Calculated properties

- gaseous AlMe2(OMe), name: methoxodimethylaluminium: binary-encounter-Bethe (BEB) theory on G0W0 levels//ωB97X-D3(BJ) (remark: not checked against measurements) total electron-impact ionization cross section at 12 eV 0.424 Å², total electron-impact ionization cross section at 15 eV 1.82 Å², total electron-impact ionization cross section at 20 eV 5.19 Å², total electron-impact ionization cross section at 30 eV 9.91 Å², total electron-impact ionization cross section at 50 eV 13.6 Å², total electron-impact ionization cross section at 70 eV 14.4 Å²
- gaseous C2F5I, name: pentafluoroiodoethane: binary-encounter-Bethe (BEB) theory on G0W0 levels//ωB97X-D3(BJ) (remark: not checked against measurements) total electron-impact ionization cross section at 12 eV 0.381 Å², total electron-impact ionization cross section at 15 eV 1.39 Å², total electron-impact ionization cross section at 20 eV 3.41 Å², total electron-impact ionization cross section at 30 eV 7.35 Å², total electron-impact ionization cross section at 50 eV 11.3 Å², total electron-impact ionization cross section at 70 eV 12.7 Å²
- gaseous ReF6, name: rhenium hexafluoride: binary-encounter-Bethe (BEB) theory on G0W0 levels//ωB97X-D3(BJ) (remark: not checked against measurements) total electron-impact ionization cross section at 12 eV 0.0216 Å², total electron-impact ionization cross section at 15 eV 0.103 Å², total electron-impact ionization cross section at 20 eV 1.30 Å², total electron-impact ionization cross section at 30 eV 4.71 Å², total electron-impact ionization cross section at 50 eV 8.47 Å², total electron-impact ionization cross section at 70 eV 10.1 Å²
- gaseous Pd(O2CH)2, name: bis(formato)palladium: binary-encounter-Bethe (BEB) theory on G0W0 levels//ωB97X-D3(BJ) (remark: not checked against measurements) total electron-impact ionization cross section at 12 eV 0.301 Å², total electron-impact ionization cross section at 15 eV 1.70 Å², total electron-impact ionization cross section at 20 eV 4.59 Å², total electron-impact ionization cross section at 30 eV 9.32 Å², total electron-impact ionization cross section at 50 eV 13.9 Å², total electron-impact ionization cross section at 70 eV 15.4 Å²